formula, space group, functional, result
Fe3GaSi2, P6/mmm, DFT-r2SCAN, surface energy of the lowest termination of the easiest face 1.37 J/m²; work function of the lowest termination of the easiest face 4.78 eV
Hf5BN4, Cmcm, DFT-r2SCAN, surface energy of the lowest termination of the easiest face 1.47 J/m²; work function of the lowest termination of the easiest face 1.81 eV
YPaRh2, P21/m, DFT-r2SCAN, surface energy of the lowest termination of the easiest face 1.16 J/m²; work function of the lowest termination of the easiest face 3.14 eV
Hf5N2, C2/c, DFT-r2SCAN, surface energy of the lowest termination of the easiest face 1.99 J/m²; work function of the lowest termination of the easiest face 4.09 eV
InTaSe2, P-6m2, DFT-r2SCAN, surface energy of the lowest termination of the easiest face 0.18 J/m²; work function of the lowest termination of the easiest face 5.42 eV
Fe2Co5, C2/m, DFT-r2SCAN, surface energy of the lowest termination of the easiest face 2.43 J/m²; work function of the lowest termination of the easiest face 4.82 eV
ZrFe2Si2, I4/mmm, DFT-r2SCAN, surface energy of the lowest termination of the easiest face 1.66 J/m²; work function of the lowest termination of the easiest face 4.34 eV
MnCo3B4, Pm, DFT-r2SCAN, surface energy of the lowest termination of the easiest face 2.73 J/m²
ScTi9N9, P-1, DFT-r2SCAN, surface energy of the lowest termination of the easiest face 1.49 J/m²; work function of the lowest termination of the easiest face 2.66 eV
Ta6MoFe, I4/mmm, DFT-r2SCAN, surface energy of the lowest termination of the easiest face 2.69 J/m²; work function of the lowest termination of the easiest face 4.70 eV
Y2Ni3Rh, R-3m, DFT-r2SCAN, surface energy of the lowest termination of the easiest face 1.48 J/m²
ZrTa3C4, I4/mmm, DFT-r2SCAN, surface energy of the lowest termination of the easiest face 1.67 J/m²; work function of the lowest termination of the easiest face 3.17 eV